La$_{2}$FeIr$_{4}$Pb$_{3}$ in No. 115 by r2SCAN meta-GGA (remark: without LO-TO splitting) → highest phonon wavenumber at q = 0 (without LO–TO splitting) 184 1/cm
InAsSSe2 in P3m1, #156 by optB88-vdW → calculated smallest valence-to-conduction band gap at the same k-point 0.589 eV
Mn2CoAl in F-43m, -0.75% biaxial strain in the (110) plane by N12 (remark: doubtful) → largest atomic spin magnetic moment 2.089 μB, E$_{strain}$ 1.872 meV atom⁻¹, mean biaxial stress (tension positive) -3.431 GPa
Nb8Au in I4/mmm, -1% biaxial strain in the (001) plane by DFT (PBEsol) → cell volume per atom 17.3 Å^3/atom
In2Ga3Al2P7 in R3m by MACE-MPA-0 (machine-learned potential) (remark: without LO-TO splitting) → highest phonon wavenumber at q = 0 (without LO–TO splitting) 425 1/cm
Sr$_{2}$PdLi in No. 123 by SCAN → formation energy -0.30 eV atom⁻¹
Lu$_{3}$O in No. 193 by DFT (PBEsol) → near-Fermi-level density of states (DOS, window half-width ≈ 0.2 eV) 0.905 states/eV per atom, VRH shear modulus G 48.06 GPa, VRH-averaged elastic modulus E 119.1 GPa, elastic stiffness constant C$_{11}$ 134.6 GPa, elastic stiffness constant C$_{12}$ 53.18 GPa, elastic stiffness constant C$_{13}$ 39.78 GPa
YPd2Zn in Pmma by r2SCAN meta-GGA → near-Fermi-level density of states (DOS, window half-width ≈ 0.2 eV) 0.439 states/eV per atom
AlB$_{5}$N$_{5}$As in No. 187 by r²SCAN+rVV10 → calculated density 2.459 g/cm^3, nearest-neighbor distance averaged over all atoms 1.704 Å, lattice parameter a 2.951 Å, length of lattice vector c 20.23 Å, average distance from the As site to its 3 nearest neighbors 1.704 Å
K$_{3}$SbBr$_{6}$ in No. 225 by HSE06@PBE → calculated VBM–CBM gap 3.62 eV
CI$_{3}$F$_{3}$Ge in No. 12 by r²SCAN+D3(BJ) → formation energy -1.13 eV atom⁻¹
SrAuBi in No. 187 by HSE06 hybrid DFT → elastic stiffness constant C$_{13}$ 11.55 GPa, elastic stiffness constant C$_{33}$ 65.01 GPa, elastic stiffness constant C$_{44}$ 12.19 GPa, Poisson's ratio (Hill) 0.306, v$_{L}$ (polycrystal) 2.851 km s⁻¹, polycrystalline shear wave velocity 1.508 km s⁻¹
LiZn$_{2}$GaO$_{4}$ in No. 121 by DFT (PBEsol) → elastic stiffness constant C$_{13}$ 106.4 GPa, elastic stiffness constant C$_{33}$ 151.7 GPa, elastic stiffness constant C$_{44}$ 71.63 GPa, Poisson's ratio (Hill) 0.338, v$_{L}$ (polycrystal) 5.904 km s⁻¹, polycrystalline shear wave velocity 2.922 km s⁻¹
NiW$_{8}$ in No. 139, at the lattice parameters of TiW$_{8}$ by DFT-LDA → near-Fermi-level density of states (DOS, window half-width ≈ 0.2 eV) 0.884 states/eV per atom
La$_{6}$Mn$_{2}$InGaS$_{14}$ in No. 143, FM by r2SCAN meta-GGA → net magnetic moment μ 0.42 Bohr magnetons per atom
Sc$_{3}$RhGaAl$_{2}$SnGe in No. 44 by DFT (PBEsol) → near-Fermi-level density of states (DOS, window half-width ≈ 0.4 eV) 0.359 states/eV per atom, energy relative to the ordered Pm structure 6.451 meV atom⁻¹